DFT results

formula  symmetry  system  functional  remark  E_ads per O atom (vs. ½ O2, negative = exothermic, ZPE excluded) [eV]
MoSi2  I4/mmm, no. 139  suspended (110)-oriented film, 0.68 nm in thickness,, 3 atomic layers, with 5.6 O atoms/nm² adsorbed in an ordered layer on the top face  PBEsol on rescaled r2SCAN geometries  not checked against measurements  -3.25
CoSi2  Fm-3m, no. 225  suspended (110)-oriented film, 0.75 nm in thickness,, 4 atomic layers, with 5 O atoms/nm² adsorbed in an ordered layer on the top face  RPBE on rescaled r2SCAN geometries  not checked against measurements  -3.33